Simulation summary

We ran PBEsol on HSE06 geometries on the Zn$_{Al}$–H$_{i}$ complex in sapphire (Al$_2$O$_3$) (charge +1, spin 1/2, about C1 symmetry, nucleus: Al with 6 O at 1.83 to 2.11 Å, 1.98 Å from the atom with the most spin) and found that its quadrupole coupling constant C$_Q$(²⁷Al) is 5.84 MHz and its N↑ − N↓ in the atom's Voronoi cell is -0.004 electrons.
When B on Al's site next to Mg on Al's site in wurtzite AlN (P63mc) (charge 0, spin 1/2, about Cs symmetry, nucleus: Al with 4 N at 1.84 to 1.89 Å, 1.89 Å from the atom with the most spin, mean of 2 alike) is calculated with r2SCAN on HSE06 geometries, the quadrupole coupling constant C$_Q$(²⁷Al) is 4.51 MHz and the N↑ − N↓ in the atom's Voronoi cell is -0.002 electrons.